* orthorhombic CrHfB$_{2}$ (#38): r2SCAN abs(C$_{Q}$) for Cr 9.73 MHz, maximum chromium nuclear quadrupole resonance (NQR) frequency 4.96 MHz
* monoclinic LiHP$_{2}$O$_{6}$ (#15): r2SCAN shifted to the HSE06 gap real part of the refractive index for E ∥ b at 589 nm 1.51, n(589 nm, E ⊥ ab) 1.52, refractive index n$_{a}$ at 589 nm 1.57